r2SCAN+rVV10 run on Zn4Se3S (Pmn2_1) finished: shear modulus = 30 GPa, Young's modulus = 80 GPa
r2SCAN+rVV10 run on La3GeN (Pm-3m) finished: density = 6.65 g/cm³, energy above competing phases = 38 meV/atom, cohesive energy = 5.37 eV/atom, states at Fermi level = 0.60 per eV per atom